First-principles data

[harmonic transition-state theory on RPBE//rev-vdW-DF2] the reaction Ir(MeCp)(cod)* → Ir(MeCp)* + cod* on Ir(211) precovered with 7.7 CO per nm², 1.82 nm² cell, cod: 1,5-cyclooctadiene (remark: a lower path may have been missed; DFT didn't follow the whole path; may be too fast, as any rise to the separated fragments isn't counted; the reactant is unbound in this method, so this means little): log₁₀ of the forward rate constant k_f (s⁻¹) at 200 °C = -24.6, log₁₀ of the forward rate constant k_f (s⁻¹) at 300 °C = -18.2, log₁₀ of the forward rate constant k_f (s⁻¹) at 400 °C = -13.6
[harmonic transition-state theory on optB88-vdW//rev-vdW-DF2] bond scission in Ru(CH2CHCHCH2)(CO)3* to give Ru(CO)3* and CH2CHCHCH2* on Ru(0001) with a pre-existing NH adlayer of density 7.5 nm⁻², 1.59 nm² cell (remark: the same calculation in rev-vdW-DF2 missed its lab check on clean surfaces' barriers; a ligand is bound by another atom than usual; the layer has a lower arrangement that the search missed; no saddle, and the path may rise further; may be too fast, as any rise to the separated fragments isn't counted): log₁₀ of the forward rate constant k_f (s⁻¹) at 200 °C = 4.8, log₁₀ of the forward rate constant k_f (s⁻¹) at 300 °C = 6.7, log₁₀ of the forward rate constant k_f (s⁻¹) at 400 °C = 8.0
[harmonic transition-state theory on RPBE//rev-vdW-DF2] surface reaction CH3CH(CH3)OH(ads) → CH3CH(CH2)OH(ads) + H(ads) on Cp-covered Rh(111) (1.9 Cp nm⁻²), 1.57 nm² cell (remark: may be too fast, as any rise to the separated fragments isn't counted; the reactant is unbound in this method, so this means little): log₁₀ of the forward rate constant k_f (s⁻¹) at 200 °C = 1.1, log₁₀ of the forward rate constant k_f (s⁻¹) at 300 °C = 3.1, log₁₀ of the forward rate constant k_f (s⁻¹) at 400 °C = 4.5
[harmonic transition-state theory on optB88-vdW//rev-vdW-DF2] step Mo(C6H6)(CO)3* + O* → Mo(C6H6)(CO)2* + CO2* on Mo(110) with a preadsorbed O coverage of 9.1 nm⁻², 1.75 nm² cell (remark: the same calculation in rev-vdW-DF2 missed its lab check on clean surfaces' barriers; the barrier may be far too high, as the path may not begin at the reactant's lowest pose; may be too fast, as any rise to the separated fragments isn't counted): log10 of the forward rate coefficient in s⁻¹ per surface site at 200 °C, for unit coverages of the reactants = -34.4, log10 of the forward rate coefficient in s⁻¹ per surface site at 300 °C, for unit coverages of the reactants = -26.1, log10 of the forward rate coefficient in s⁻¹ per surface site at 400 °C, for unit coverages of the reactants = -20.3
[harmonic transition-state theory on r2SCAN+rVV10//rev-vdW-DF2] the reaction CHC* → CH* + C* on Al-terminated NiAl(100) (remark: the same calculation in rev-vdW-DF2 missed its lab check on barriers): log₁₀ of the forward rate constant k_f (s⁻¹) at 200 °C = -3.2, log₁₀ of the forward rate constant k_f (s⁻¹) at 300 °C = -0.4, log₁₀ of the forward rate constant k_f (s⁻¹) at 400 °C = 1.6, log10(k_rev/s⁻¹) at 300 °C, per site at unit coverages = -8.7